First-principles data

At the r2SCAN on HSE06 geometries level, a fluorine interstitial defect paired with gallium-site germanium (F_{i}–Ge_{Ga}) in GaN (charge +1, spin 1/2, about C1 symmetry, nucleus: N with 3 Ga at 1.89 to 1.95 Å and 1 F at 2.15 Å, with the most spin) (remark: this charge is never the stable one; in a test radical the isotropic part was over 25% off the all-electron value) shows a ¹⁴N Fermi contact hyperfine constant of 58.1 MHz and a nitrogen-14 anisotropic hyperfine parameter (A∥ − a)/2 of 38.8 MHz.
According to ωB97M-V/SMD//B3LYP-D4, the aqueous cleavage of the Si-O bond of Si(OH)3-OPO(OH)2 (a cluster model of phosphosilicate glass) by two HF (1 M pre-complexed etchant, +3 explicit H2O, associative route) (remark: this method missed its lab check) has a Gibbs energy of activation at 25 °C taken as the largest increase from the reactants or any preceding minimum of 28.7 kJ/mol and a log10 k (Eyring, per bond, k in s⁻¹, 25 °C, 1 M preassociated etchant) of 7.8.
At the r2SCAN+rVV10 level, α-cristobalite SiO2(101) with 4.9 Cl per nm² and adsorbed PH3 (molecular adsorbate, areal density 0.61 nm⁻²) shows an E_def,surf of 0.01 eV, a ΔE_def of the adsorbate of 0.00 eV, an adsorbate-surface interaction energy E_int at the adsorbed geometry of -0.23 eV, a ΔEc,nl on adsorption (nonlocal dispersion term) of -0.15 eV, a change in zero-point energy upon adsorption of 0.04 eV and a top harmonic vibrational wavenumber of the adsorbate of 2406 cm^-1.
According to PBEsol ΔSCF on HSE06 geometries, an O atom (bonded to 1 H at 0.97 Å and 2 Al at 1.81 to 1.89 Å; bonded to the added H; 3.1 Å into the amorphous Al2O3 from the interface at the Ga face (0001) of GaN) at an O vacancy with added H (charge +3; 2.7 Å into the amorphous Al2O3 from the interface at the Ga face (0001) of GaN) in a stack of Al2O3 film on the GaN(0001) substrate (remark: atoms' shifts narrowly missed their lab check; one small model of the interface; the glass has partly ordered; includes a wider rearrangement of the stack; atoms move off their sites; the passivant doesn't stay bonded at the defect) has an O 1s CLS vs. mean BE inside defect-free a-Al2O3 of 3.02 eV, an initial-state term of the O 1s XPS chemical shift, measured from the mean peak position within the amorphous Al2O3 layer of the model without the defect of 2.72 eV and a final-state contribution to the O 1s core-level shift relative to the mean line inside defect-free amorphous Al2O3 of 0.30 eV.
At the rev-vdW-DF2 level, HCOO adlayer on the Ir(100) surface (surface cell area 1.19 nm²) shows a Ē_f per adsorbate (θ = 8.4 nm⁻², zero of energy: H2O(g), CH4(g), H2(g)) of 1.42 eV and a Ē_f per adsorbate (θ = 10.1 nm⁻², zero of energy: H2O(g), CH4(g), H2(g)) of 1.92 eV.
According to r²SCAN, a Ge dangling bond (backed by two Ge and one Si) with added Cl near the interface of SiO2 on relaxed Si0.25Ge0.75(001) (0.5 Å into the Si0.25Ge0.75 from interface 2) (remark: one site in one model; shallow levels aren't counted; a lower structure may be missing) has an equilibrium defect charge state across the full band gap of Si0.25Ge0.75 of 0.00 e.
At the PBEsol on r2SCAN+rVV10 geometries level, 180° domain wall on (010) in ferroelectric orthorhombic Pca2_1 Hf0.5Zr0.5O2 with Ce substituted for Hf at the wall (tetragonal distortion pattern retained, polar layers in registry, cations ordered in alternating (001) planes, q = 0, defect at fractional coordinates (0, 0, 0) of the nonpolar parent, 53 Å² of wall per defect, wall migration without O atoms leaving their cation tetrahedra) (remark: not checked against measurements; the wall slides freely from some places) shows a largest overall uphill energy for the domain wall to get past the defect, easier of the two directions of 0.393 eV and an overall energy barrier for the domain wall to pass the defect, harder direction of 0.413 eV.
According to B3LYP-D4/C-PCM with 12 explicit outer waters, solution-phase [Ru(NH3)4(H2O)2]⁴⁺ in H2O (octahedral structure, 2S + 1 = 3) (remark: a species often fell apart among outer waters) has an avg. d(Ru–NH3) of 2.086 Å, an average Ru–OH₂ bond length of 1.992 Å, a number of H-bonds donated by the solute to the outer waters of 14 and a number of H-bonds accepted from outer-shell waters of 1.